DFT results

Sc2PbC MAX phase was studied in isotropic Eliashberg theory in r²SCAN, where its r2SCAN-based critical temperature within the isotropic Migdal–Eliashberg formalism equals 0.0 K. Within r2SCAN, tetragonal LiMgCdIn [I-4m2] is found to have a volume per atom of 20.6 A^3/atom. tetragonal Y2BiThO4 [P4/mmm] was studied in r2SCAN, where its magnetization M equals 0.00 Bohr magnetons per atom. Within r²SCAN+rVV10, hexagonal sodium hexafluorophosphate (NaPF6) [P63] is found to have a lowest zone-center optical phonon frequency of 28 cm-1 and a max. Gamma-point phonon frequency (incl. LO/TO splitting) of 919 cm-1.